We ran PBEsol on Al2AsSbO8 [Cmmm] and found that its lowest optical phonon frequency at Γ (imaginary shown as negative) is 155.9 1/cm, its mean high-frequency relative permittivity is 4.088 and its orientationally averaged refractive index in the long-wavelength limit is 2.022.

We ran MACE-MPA-0 (machine-learned potential) on 3R-copper gallium oxide (uniaxially strained by +1.6% along [0001], zero transverse strain) and found that its total energy per atom referenced to zero strain is 3.466 meV atom⁻¹ and its σ (uniaxial, tension positive) is 5.939 GPa.

When ordered Mg$_{0.75}$Cd$_{0.25}$O [#47] (uniaxially strained by +1.5% along [100], zero transverse strain) is calculated with vdW-DF3-opt1, the total energy per atom referenced to zero strain is 1.877 meV atom⁻¹ and the σ (uniaxial, tension positive) is 4.105 GPa.

We ran LDA+SOC on zinc-blende InP [F-43m] (-1% biaxial strain in the (110) plane) and found that its total energy per atom referenced to zero strain is 2.103 meV atom⁻¹ and its direction-averaged in-plane stress σ$_{ip}$ (positive for tension) is -1.376 GPa.

We ran r2SCAN on La$_{2}$B$_{3}$C [#44] and found that its enthalpy of formation is -0.2 eV atom⁻¹.

We ran MACE-MPA-0 (machine-learned potential) on Al$_{2}$CuAgO$_{4}$ [#187] ((0001) biaxial strain, ε$_{∥}$ = -3.6%, ε$_{⊥}$ = 0) and found that its total energy per atom referenced to zero strain is 37.19 meV atom⁻¹ and its direction-averaged in-plane stress σ$_{ip}$ (positive for tension) is -16.72 GPa.

When ordered Cd$_{0.25}$Hg$_{0.25}$Zn$_{0.5}$Se [#82] is calculated with PET-OMAD-S (machine-learned potential), the average volume per atom is 25 Å^3/atom.

When Al5P4Sb [Cm] is calculated with HSE06, the enthalpy of formation is -0.6 eV atom⁻¹.

We ran PBEsol+SOC on HgPt$_{2}$Fe [#123] (lattice parameters set to FePt$_{2}$Zn values) and found that its net spin moment is 0.8 μB per atom.

When ordered Zr$_{0.5}$Ti$_{1.5}$Mo$_{3}$Cr [#160] is calculated with r2SCAN, the enthalpy of formation is 0.0 eV atom⁻¹.

We ran PBEsol on Sn$_{2}$Si$_{2}$CGe$_{3}$ [#8] and found that its enthalpy of formation is 0.3 eV atom⁻¹.

When Sr$_{2}$H$_{3}$Br [#164] is calculated with PBEsol, the average volume per atom is 17 Å^3/atom.